Computed values

Experimentally, FeAl2O4 (hercynite, Fd-3m) has a refractive index of 1.835 (at 589 nm). Within r2SCAN+U shifted to the HSE06 gap, tetragonal ferrous aluminate (space group I4_1/amd) is found to have a long-wavelength index of refraction of 1.78, an ε∞ of 3.17, a n(589 nm) of 1.80, a birefringence Δn at long wavelengths of 0.013, a birefringence at a wavelength of 589 nm of 0.015 and a V-number of 52.

tetragonal Mo4V3Ti (space group P4/mmm) was studied in r2SCAN, where its imaginary part of the interband dielectric function at 0.5 eV equals 62, its imaginary part of the interband dielectric function at 0.75 eV equals 41, its imaginary part of the interband dielectric function at 1 eV equals 26, its imaginary part of the interband dielectric function at 1.25 eV equals 25, its imaginary part of the interband dielectric function at 1.5 eV equals 27 and its imaginary part of the interband dielectric function at 2 eV equals 28.

V3MnFe2 (space group P4/mmm) was studied in r2SCAN, where its Mn local moment equals 2.96 Bohr magnetons and its Fe local moment equals 2.65 Bohr magnetons.

Within r2SCAN+rVV10, rhombohedral La8AsP3Te4 (space group R-3m) is found to have a heat of formation of -1.91 eV per atom.

tetragonal SnLi2Na4O5 (space group I4mm) was studied in HSE06, where its calculated minimum direct band gap equals 4.02 eV, its calculated fundamental gap including spin–orbit effects equals 4.02 eV and its calculated SOC-corrected minimum direct gap equals 4.02 eV.

Within r2SCAN, monoclinic Ag2NiY8 (space group C2/m) is found to have a 4d-projected electron count per Y site in the occupied bands of 2.1, an occupied Y 4d band center relative to the Fermi level of -1.22 eV, a 3d-projected electron count per Ni site in the occupied bands of 8.8, an occupied Ni 3d band center relative to the Fermi level of -2.04 eV, a 4d-projected electron count per Ag site in the occupied bands of 9.7 and an occupied Ag 4d band center relative to the Fermi level of -5.22 eV.

trigonal Sc2Cs2TeSe3 (space group P3m1) was studied in r2SCAN+rVV10, where its 5p-projected electron count per Cs site in the occupied bands equals 6.0, its DOS-weighted average of E − E_VBM over occupied Cs 5p states equals -9.47 eV, its 3d-projected electron count per Sc site in the occupied bands equals 1.6, its 5s-projected electron count per Te site in the occupied bands equals 1.8, its DOS-weighted average of E − E_VBM over occupied Te 5s states equals -10.55 eV and its 5p-projected electron count per Te site in the occupied bands equals 4.9.

Within r2SCAN+rVV10, Ba8Bi5F (space group I-4) is found to have a calculated minimum direct band gap of 0.68 eV and a calculated fundamental gap including spin–orbit effects of 0.29 eV.

trigonal UTlKBr6 (space group P-31c) was studied in HSE06, where its highest U on-site moment magnitude within atom-centered spheres equals 1.94 Bohr magnetons.

Within r2SCAN+rVV10, Ba2AuS3 (space group Immm) is found to have a wavelength of the dip in reflectivity of 550 nm and a reflectance at the local minimum of the reflection spectrum of 17 %.

triclinic Ag5F7 (space group P-1) was studied in r2SCAN, where its magnetic moment equals 0.00 μB per atom.

Within r2SCAN+SOC, hexagonal Sn2Al3FeY3 (space group P-62m) is found to have a magnetocrystalline anisotropy constant of 0.039 MJ/m³ and a magnetocrystalline anisotropy energy of 0.048 meV per magnetic atom.